Simulation summary

formula & symmetry & system & functional & remark & result \\
\hline
amorphous Si$_{28}$B$_{24}$N$_{54}$C$_{8}$H$_{10}$ cell representing SiBCN with 8 at.% H & - & reaction B-N + HF → B-F + H-N of one molecule with one B-N bond, at one 1.44 Å bond picked for a low transition state, with the attacked B bonded to 3 N, and the leaving N to 1 H, 1 B and 1 Si at angles of 116° and 118° to the bond & r2SCAN+rVV10 & barely checked against measurements; the glass is a bond-switching model; this glass's gap and easiest reactions may be those of defects; probably about 0.2 eV too low, to judge by coupled cluster on molecules; the highest of 2 saddles; the attacked bond doesn't fully break & E$_{TS}$ (vs. free gas + empty glass) -0.20 eV; activation energy E$_{a}$ from the lowest-energy pre-reaction state at the bond 0.49 eV \\
first transition state in the aqueous oxidation of the Ge-Si bond of GeH(SiH3)2-SiH3 (a cluster model of SiGe) by HO2⁻ & - & 3 further explicit waters, etchant at 1 mol/L, multistep oxidation; at this point: Si-O forms & ωB97M-V/SMD//B3LYP-D4 & - & Wiberg bond order between the central Ge and the leaving Si 0.98; IAO partial charge of the central Ge -0.12 e; IAO atomic charge on the departing Si atom 0.49 e \\
a-SiO$_{2}$ slab with 4.1 surface OH per nm² & - & reaction O-H* + Ru(acac)2(CO)2 → O-Ru(acac)(CO)2* + Hacac (Ru(acac)2(CO)2 = bis(acetylacetonato)dicarbonylruthenium) at a full inhibitor layer of bis(dimethylamino)dimethylsilane (bound by SiMe2(NMe2)2 + H* → SiC4H12N* + C2H7N; 2.1 per nm²), 1.45 nm² surface unit cell & r2SCAN+rVV10 & a structure isn't fully relaxed; one patch of a glass that a learned potential made; the slab has a lower form & Bader charge of the reacting H atom at the transition state 0.66 e; Bader charge of the reacting Ru atom at the transition state 1.42 e \\
dissociative (e,2e) reaction of gas-phase SnCl(OH) leading to neutral Sn(OH) and the Cl⁺ ion & - & - & r2SCAN-D4//ωB97X-D3(BJ) & not checked against measurements & thermochemical onset at 0 K 17.22 eV \\
hafnium nitride & Fm-3m, no. 225 & vacancy-assisted Mo migration, replacing hafnium, with a hafnium-site vacancy as its partner & DFT (r2SCAN) & - & net Bader charge of the Mo atom in the transition state 0.87 e; magnetic moment of Mo at the transition state 1.40 μB; defect relaxation volume in the saddle-point configuration 4.7 Å^3; d$_{min}$(Mo-N) at the TS 1.95 Å \\
silicon nitride & - & knocked-on silicon atom, β-Si$_{3}$N$_{4}$ structure, PKA coordinated by 4 N, 182-atom supercell, 0 K, recoil away from a bonded neighbor ~3° off that bond axis, 68° from the direction to a bonded atom, 87° from the c axis, impact parameter 1.4 Å with the N atom 4.8 Å ahead, single trajectory at a PKA energy of 39.1 eV & r2SCAN molecular dynamics & - & time at which the potential energy reaches its maximum 73.2 fs; PKA displacement at the potential energy maximum 5.21 Å; shortest N-N interatomic distance in the supercell during the trajectory 2.36 Å; minimum N–Si pair separation r$_{min}$ attained in the simulation box 1.45 Å; shortest Si-Si interatomic distance in the supercell during the trajectory 1.97 Å \\
an O vacancy near the interface of orthorhombic HfO2(100) on amorphous SiO2 & - & 0.7 Å into the orthorhombic HfO2 from interface 1, total charge 0, reaction: among the atoms of the O vacancy + H2, a step that breaks O-Si and forms Hf-O and Hf-H & HISS & one path at one site in one model; not checked against measurements & final-state energy relative to the isolated neutral site and gas-phase H$_{2}$ -1.47 eV \\
hydroxylated monoclinic HfO$_{2}$(-111) with 2.3 terminal and 2.3 bridging OH/nm² & - & reaction O-H* + SiH3(NSi2H6) → O-SiH3* + disilazane (first ligand exchange), surface cell area 1.31 nm² & RPBE//r2SCAN+rVV10 & r2SCAN+rVV10 missed its lab check on barriers; other bonds change too & apparent barrier referenced to separated reactants 0.77 eV; backward barrier from the adsorbed products 0.40 eV; overall kinetic barrier for reaction and desorption (largest cumulative climb between any state and a later one) 0.77 eV \\
pseudomorphic V on Ir(110) & - & - & r2SCAN+rVV10 & - & misfit strain ε$_{m}$, fcc (110) reference at equal volume per atom (tensile positive) 2.3 % \\
bare rutile TiO2(110) & - & ordered monolayer of the thiol C4H10S (R-SH → RS* + H*, R = butyl, H* on a surface anion), 2-molecule cell, 5.23 molecules/nm² & rev-vdW-DF2 & this kind of calculation missed its lab check; sensitive to the slab's thickness; such tilts were far too large; not every molecule is bonded to the surface; protons moved, so the layer isn't quite the equation's product & average tail tilt angle from the surface normal 24 ° \\
substitutional titanium on an tungsten site in a-W$_{4}$N & - & avg. over sites & DFT (r2SCAN) & not checked against measurements; a learned potential made the glass; other atoms move most in some hops; only 2 sites gave a value; sites were chosen for an easy hop of the host's atom & ΔQ relative to W self-diffusion (ΔE$_{m}$ − E$_{b}$, vacancy mechanism, E$_{b}$ > 0 for attraction) -0.86 eV \\
gas-phase reaction AsCl2(OH) → AsCl2 + OH & - & - & a collision-limit estimate on ωB97M-V//PBE0-D3(BJ) & not checked against measurements & log10 k$_{∞}$ (s⁻¹), upper bound, 200 °C -21.0; log10 k$_{∞}$ (s⁻¹), upper bound, 300 °C -14.2; log10 k$_{∞}$ (s⁻¹), upper bound, 400 °C -9.5 \\
single I-for-Al substitution 4.3 Å under the mixed Al–Rh termination of RhAl(110) & - & - & RPBE on rescaled rev-vdW-DF2 geometries & the same calculation in rev-vdW-DF2 missed its lab check on pure metals & I_Al defect formation energy with chemical potentials fixed by gas-phase HI minus ½ H$_{2}$ for I and the elemental solid for Al 6.53 eV \\
BaAl2Ge2 & Pnma & r2SCAN structure, axes b < a < c & hybrid DFT (HSE06) & its Fermi surface is small, so slight doping could change this greatly & ballistic conductance per unit area across the (001) plane 0.00959 ×10¹⁵ S/m²; ballistic conductance per unit area across the (100) plane 0.0157 ×10¹⁵ S/m²; ballistic conductance per unit area across the (010) plane 0.0267 ×10¹⁵ S/m²; ballistic conductance per unit area across the (110) plane 0.0254 ×10¹⁵ S/m²; ballistic conductance per unit area across the (101) plane 0.0138 ×10¹⁵ S/m²; ballistic conductance per unit area across the (011) plane 0.0252 ×10¹⁵ S/m² \\
4H-silicon carbide & P6$_{3}$mc, no. 186 & N in an interstitial position (N$_{i}$), 4H polytype, charge +2, spin 1/2, about Cs symmetry, nucleus: Si with 4 C at 1.84 to 1.90 Å, 2.65 Å from the atom with the most spin & hybrid DFT (HSE06) & the isotropic part lacks core polarization & Si-29 contact hyperfine constant -40.6 MHz; axial component b of the ²⁹Si hyperfine tensor (A∥ = a + 2b) -14.1 MHz \\
bare NiAl(110) & - & surface Al atom (bonded to 6 Ni and 4 Al, and to C of the adsorbate; 0.1 Å below the adsorbate-free surface's top heavy atom; one of 2 alike) beside intact adsorbed C2H2, coverage 1.08 per nm² & r2SCAN+rVV10 & - & shortest Al–Ni bond 2.42 Å; Al-Ni bond length (max) 2.61 Å; shortest Al-Al bond distance 2.82 Å; d$_{max}$(Al–Al) 2.91 Å; Al–C bond length to the adsorbate 2.01 Å \\
amorphous oxide of In and Ga in the atomic ratio 1:1 & - & O atom (bonded to 1 In and 2 Ga at 1.84 to 2.23 Å), defect-free, melt-quenched sample 3 & DFT (r2SCAN) & such values missed their lab check; a learned potential made the glass & ¹⁷O quadrupole coupling C_Q (eQV_zz/h) 5.35 MHz; quadrupole asymmetry parameter η 0.32 \\
low-density amorphous InGaZnO$_{4}$ (4.75 g/cm³) & - & O atom (neighbours Ga at 1.80 Å (which has 4 O), Zn at 1.91 Å (4 O), In at 2.10 Å (5 O)), melt-quench model no. 2, without defects, 1 eV smearing, energy calibration from the experimental ZnO peak position & r2SCAN with a full core hole & such values missed their lab check; a learned potential made the glass & rising-edge energy at 0.25 Mb in the O K-edge absorption spectrum 531.89 eV; normalized first moment of the O K-edge XAS spectrum over 528–548 eV 538.71 eV; O K-edge XAS peak position (1st of 3 peaks) 533.7 eV; photon energy of O K-edge absorption peak 2 of 3 535.9 eV; photon energy at the 3rd of 3 O K-edge absorption maxima 545.1 eV \\
amorphous oxide with a metal composition of In:Ga:Zn = 3:1:2 & - & H atom (neighbours In at 1.80 Å (which has 3 O), In at 2.10 Å (5 O); nearest O at 2.67 and 2.69 Å) at an O vacancy holding two H (charge 0; as two H on metals; the missing O was bonded to 2 In and 1 Ga; nearest metals In at 1.8 Å, Ga at 2.1 Å, In at 2.4 Å, Ga at 3.1 Å and Zn at 3.4 Å) & DFT (r2SCAN) & such values missed their lab check, which had only other elements; a learned potential made the glass; includes a lasting rearrangement of the glass & electric quadrupole coupling constant C_Q of the ²H nucleus 0.059 MHz; quadrupole asymmetry parameter η 0.17 \\
bixbyite indium oxide & - & Mo in an interstitial position (Mo$_{i}$) & DFT (r2SCAN) & this charge state isn't settled & Mo–O nearest-neighbour bond length for charge +6 1.85 Å; Mo–O nearest-neighbour bond length for charge +5 1.90 Å; Mo–O nearest-neighbour bond length for charge +4 1.95 Å; Mo–O nearest-neighbour bond length for charge +3 2.09 Å \\
interface between fcc Al(111) and WSi$_{2}$(110) (space group C11b) & - & bottom-up sequence, lattice matching 7:3 (surface cells), largest strain 2.6%, in-plane rotation of close-packed rows 19° per successive crystal & LAK + Landauer transport & the same calculation in r2SCAN missed its lab check on sharp joins of pure metals; an idealized interface; sensitive to the cell, as the crystal has few channels & area-specific resistance 7.06 fΩ m²; ⟨R⟩ for electrons impinging from the bottom Al lead 93.2 %; average reflection probability of electrons arriving from the overlying WSi$_{2}$ 32.1 %; specific Landauer conductance (per unit area) 0.08873 ×10¹⁵ S/m² \\
the gas-phase dissociative ionization e⁻ + ScS → Sc⁺ + S + 2 e⁻ & - & - & PBE0-D3(BJ)//ωB97X-D3(BJ) & not checked against measurements & thermochemical onset at 0 K 11.33 eV \\
the gas-phase reaction MoO2(acac)2 → MoO(acac)2 + O & - & acac: acetylacetonato & ωB97M-V//PBE0-D3(BJ) & not checked against measurements; unsure, as CCSD(T) disagrees; a ground state's spin is unsure & bond dissociation enthalpy, ΔH_298 485.6 kJ mol⁻¹; Gibbs energy change on reaction at 298 K and 1 bar 443 kJ mol⁻¹; Gibbs energy change on reaction at 500 K and 1 bar 415 kJ mol⁻¹; Gibbs energy change on reaction at 700 K and 1 bar 386 kJ mol⁻¹ \\
Al(CH$_{3}$CH(CH$_{2}$)CH$_{3}$)2* + TaI$_{5}$* → Al(CH$_{3}$CH(CH$_{2}$)CH$_{3}$)2I* + TaI$_{4}$* on the Al-terminated Al$_{3}$Ta(110) surface & - & - & optB88-vdW//rev-vdW-DF2 & the same calculation in rev-vdW-DF2 missed its lab check; close to its periodic image, so may depend on the cell's size; a lower minimum lies just before the saddle; the top lies below the separated reactants or products & E$_{a}$ relative to separately adsorbed reactants -0.18 eV \\
the reaction Mo((CH3)3CN)2(N(CH3)2)(NH)* → Mo((CH3)3CN)2(HN(CH3)2)N* on Mo/N-terminated β-Mo2N(001) & - & - & harmonic transition-state theory on RPBE//rev-vdW-DF2 & the program warned about an electronic state; a much lower path may exist & log10 of the forward rate coefficient in s⁻¹ at 200 °C -3.5; log10 of the forward rate coefficient in s⁻¹ at 300 °C -0.5; log10 of the forward rate coefficient in s⁻¹ at 400 °C 1.6; log10 k$_{r}$ (s⁻¹) for the reverse reaction at 300 °C 6.9 \\
the aqueous oxidation of the Si-Ge bond of SiH(OH)2-GeH3 (a cluster model of SiGe) by HO2⁻ & - & 3 further explicit waters, etchant at 1 mol/L, multistep oxidation & ωB97M-V/SMD//B3LYP-D4 & this method missed its lab check; ωB97M-V's barriers for Ge and SiGe are far above those from measured etch rates & free energy of activation ΔG$_{act}$ (25 °C, max. rise from reactants or any prior minimum) 29.5 kJ mol⁻¹; base-10 logarithm of the per-bond Eyring rate in s⁻¹ at 25 °C and an etchant concentration of 1 mol L⁻¹ 7.6; Eyring log(k$_{2}$/M⁻¹ s⁻¹) per bond at 25 °C and infinite dilution 9.9 \\
zincite (zinc oxide) & - & vacancy-assisted diffusion of substitutional Mg on Zn sites, path: the lowest for long-range travel within one plane, charge -2 & DFT-PBEsol & a rival form or path lies close; not checked against measurements & volume of migration, defined as +∂E$_{m}$/∂p -0.9 Å^3; biaxial strain sensitivity of the activation energy for migration, (001) plane, tension positive -4 meV/%; lowest (signed) strain coefficient of the migration energy among orientations, under uniaxial tension along [100] -12 meV/%; upper limit over orientations of the slope of hopping barrier versus tensile strain, uniaxial loading along [100] 4 meV/% \\
Σ75 (7-51)[11-2] symmetric tilt grain boundary in rock-salt TaC & - & - & DFT (r2SCAN) & not checked against measurements; a lower structure may exist; may depend on the cell's size & work of separation into two free surfaces 3.38 J m-2 \\
the reaction NH3* → NH2* + H* on Mo(110) & - & - & harmonic transition-state theory on optB88-vdW//rev-vdW-DF2 & the same calculation in rev-vdW-DF2 missed its lab check on barriers & log10 of the forward rate coefficient in s⁻¹ at 200 °C 5.2; log10 of the forward rate coefficient in s⁻¹ at 300 °C 6.4; log10 of the forward rate coefficient in s⁻¹ at 400 °C 7.3; log10 of the backward rate constant in site⁻¹ s⁻¹ at 300 °C and unit coverages -0.9; log10 of the reactive sticking coefficient at 300 °C -0.2 \\
single Ti atom adsorbed on the H-passivated Si(100)-2×1 surface with one H per dimer atom & - & reacted surface configurations included & DFT-PBEsol & the same calculation in r2SCAN+rVV10 missed its lab check; an atom lies within the surface; it reacts with the surface, and a lower structure may well be missing & energy released on adsorbing a free atom from vacuum (positive if exothermic) 4.09 eV \\
[CeF4(H2O)2]− in water & - & spin-1/2, in a distorted octahedral environment & B3LYP-D4/C-PCM with no outer waters & - & maximum harmonic frequency ω$_{max}$ 3818 cm⁻¹ \\
gas-phase ion-pair formation e⁻ + NiCl2(SMe2) → NiCl(SMe2)⁺ + Cl⁻ + e⁻ & - & - & B2GP-PLYP-D3(BJ)//ωB97X-D3(BJ) & not checked against measurements & thermochemical onset at 0 K 7.41 eV \\